First-principles data

formula; space group; system; method; remark; result
Ni₃IrGe₂Si₂; Pm; +3% (001) biaxial strain; r2SCAN+rVV10; -; density of states N(E) averaged over approximately E_F ± 0.2 eV 0.300 states/eV per atom
Mn3Fe3Ni2; P4mm; -; DFT (PBEsol); doubtful; "density of states N(E) averaged over approximately E_F ± 0.2 eV 1.227 states/eV per atom; spin polarization ratio near the Fermi energy 7.22 %; largest single-site spin moment (m_max) 1.828 μ_B"